| crystal | space group | case | functional | remark | result |
|---|---|---|---|---|---|
| B₃NPAs | Cm | - | HSE06 | - | density of electronic states g(E) within roughly 0.2 eV on either side of the Fermi level 0.043 states/eV per atom |
| Pd2SeS3 | P21 | Te substituting for Se, 1 in 4 | HSE06 | doubtful: it includes the strain energy of another functional's geometry | substitution energy 0.17 eV |